Simulation summary

With HSE03, we obtain for Ni5Co2Sn (space group I4/mmm) (P = 5 GPa) a calculated band gap of 0.00 eV.

Calculations on NaNCO (space group Cm) with LDA yield a calculated band gap of 4.38 eV.

Calculations on Mn3Sn (space group P63/mmc) ([0001], [1-100] shear strain component = +2.4%) with HISS yield a calculated band gap of 0.00 eV.

With PBE0-1/3, we obtain for Ga7AlAs2Sb6 (space group Pm) a calculated band gap of 1.44 eV.

With HSE12s, we obtain for BaCuGa2 (space group Cmcm) a calculated band gap of 0.00 eV.

With HSE06, we obtain for SrCaCu4O4 (space group I-4m2) a calculated band gap of 2.96 eV.

With HSE06, we obtain for MgGaSiN3 (space group Cc) (+1% biaxial strain parallel to (001)) a calculated band gap of 4.80 eV.

Calculations on ordered Y2S0.5Se2.5 (space group C2/m) (keeping the Sc4SSe5 lattice) with HSE06 (remark: doubtful) yield a calculated band gap of 0.28 eV.